Simulation summary

Task: estimate the DFT-r2SCAN result for AlFe₂V (Fm3̄m, No. 225).
Answer: ε_inf 33.24, lowest zone-center optical phonon frequency 253 1/cm and highest Γ-point phonon frequency including LO–TO splitting 436 1/cm

Task: estimate the r2SCANh result for Au₂CaO₄ (I4₁/a, No. 88).
Answer: ε_inf 5.71, lowest zone-center optical phonon frequency 109 1/cm and highest Γ-point phonon frequency including LO–TO splitting 703 1/cm

Task: estimate the r2SCANh result for NdO₆TaTi (P312, No. 149).
Answer: ε_inf 4.33, lowest zone-center optical phonon frequency 12 1/cm and highest Γ-point phonon frequency including LO–TO splitting 773 1/cm

Task: estimate the DFT-r2SCAN result for calcite lutetium borate (R3̄c, No. 167).
Answer: ε_inf 3.26, lowest zone-center optical phonon frequency 104 1/cm and highest Γ-point phonon frequency including LO–TO splitting 1376 1/cm

Task: estimate the r2SCANh result for tantalum oxynitride (Pca2₁, No. 29).
Answer: ε_inf 7.53, lowest zone-center optical phonon frequency 127 1/cm and highest Γ-point phonon frequency including LO–TO splitting 898 1/cm

Task: estimate the PBEsol+U result for ScCr2Nb3O12 (P2/c).
Answer: ε_inf 6.27, lowest zone-center optical phonon frequency 80 1/cm, highest Γ-point phonon frequency including LO–TO splitting 824 1/cm, static birefringence 1.35 and wavenumber of the lowest infrared-active vibration 154 1/cm

Task: estimate the PBE0 result for RbTlEr4Ta2W4O24 (P-1).
Answer: ε_inf 2.71, lowest zone-center optical phonon frequency 24 1/cm and highest Γ-point phonon frequency including LO–TO splitting 1021 1/cm

Task: estimate the r2SCAN+U result for Ta2W2O11 (C2/m).
Answer: ε_inf 5.10, minimum optical vibrational frequency -173 1/cm, highest Γ-point phonon frequency including LO–TO splitting 1003 1/cm, largest principal refractive index 2.30 and largest principal Born effective charge of W 11.12 e

Task: estimate the DFT-r2SCAN result for CaMg5Ta2O2N6 (P1).
Answer: ε_inf 6.20, lowest zone-center optical phonon frequency 21 1/cm, highest Γ-point phonon frequency including LO–TO splitting 836 1/cm and mean infrared-active phonon frequency 23 1/cm

Q: What does DFT-PBEsol give for bismuth oxide (P4̄2₁c, No. 114)?
A: The ε_inf is 6.72, the lowest zone-center optical phonon frequency is 27 1/cm, the highest Γ-point phonon frequency including LO–TO splitting is 610 1/cm, the width of the negative-permittivity region between 30 and 330 cm⁻¹ is 18 1/cm and the wavenumber of the lowest infrared-active vibration is 53 1/cm.

Task: estimate the DFT-r2SCAN result for potassium iodate (R3c, No. 161).
Answer: ε_inf 3.29, lowest zone-center optical phonon frequency 32 1/cm, highest Γ-point phonon frequency including LO–TO splitting 812 1/cm and mean infrared-active phonon frequency 58 1/cm

Q: What does HSEsol give for boron antimonide (F4̄3m, No. 216)?
A: The ε_inf is 10.10, the lowest zone-center optical phonon frequency is 626 1/cm and the highest Γ-point phonon frequency including LO–TO splitting is 643 1/cm.

Q: What does DFT-r2SCAN give for La2Ti2O7 (P21)?
A: The ε_inf is 5.17, the lowest zone-center optical phonon frequency is 37 1/cm, the highest Γ-point phonon frequency including LO–TO splitting is 823 1/cm and the mean infrared-active phonon frequency is 81 1/cm.

Task: estimate the DFT-r2SCAN result for Rb3MgTiBr9 (P6322).
Answer: ε_inf 3.43, lowest zone-center optical phonon frequency -11 1/cm and highest Γ-point phonon frequency including LO–TO splitting 333 1/cm

Task: estimate the r2SCAN+U result for O₅TiW (P2₁/c, No. 14).
Answer: ε_inf 5.85, lowest zone-center optical phonon frequency 54 1/cm, highest Γ-point phonon frequency including LO–TO splitting 995 1/cm, wavenumber of the lowest infrared-active vibration 101 1/cm and static birefringence 2.22

Task: estimate the DFT-r2SCAN result for Al₂N₃Sc (Cmc2₁, No. 36).
Answer: ε_inf 5.02, lowest zone-center optical phonon frequency 217 1/cm and highest Γ-point phonon frequency including LO–TO splitting 867 1/cm

Task: estimate the DFT-r2SCAN result for Be₂GeO₁₄Si₃Sr₄ (Cm, No. 8).
Answer: ε_inf 2.87, lowest zone-center optical phonon frequency 73 1/cm and highest Γ-point phonon frequency including LO–TO splitting 1066 1/cm

Task: estimate the DFT-r2SCAN result for MnP₅Si₃ (P1, No. 1).
Answer: ε_inf 16.96, minimum optical vibrational frequency 208 1/cm, highest Γ-point phonon frequency including LO–TO splitting 528 1/cm, largest principal refractive index 4.24 and mean Born dynamical charge on Mn -7.38 e

Task: estimate the r2SCANh result for Au₂CdCs₂Te₄Zn (C222, No. 21).
Answer: ε_inf 5.46, lowest zone-center optical phonon frequency 18 1/cm and highest Γ-point phonon frequency including LO–TO splitting 196 1/cm

Q: What does DFT-r2SCAN give for Se₄Te (Cc, No. 9)?
A: The ε_inf is 10.33.

Task: estimate the PBEsol+U result for Mn₃O₈Ti (P1̄, No. 2).
Answer: ε_inf 8.77, lowest zone-center optical phonon frequency 129 1/cm, highest Γ-point phonon frequency including LO–TO splitting 785 1/cm, static birefringence 2.24 and wavenumber of the lowest infrared-active vibration 129 1/cm

Q: What does r2SCANh give for silver thioarsenate (Pmn2₁, No. 31)?
A: The ε_inf is 6.48, the lowest zone-center optical phonon frequency is 27 1/cm and the highest Γ-point phonon frequency including LO–TO splitting is 412 1/cm.

Q: What does r2SCAN0 give for CsO₂Y (P6₃/mmc, No. 194)?
A: The ε_inf is 3.51, the lowest zone-center optical phonon frequency is 46 1/cm and the highest Γ-point phonon frequency including LO–TO splitting is 521 1/cm.

Q: What does HSE06, on the structure from r2SCAN give for BaRuO4 (P21/c)?
A: The ε_inf is 3.49.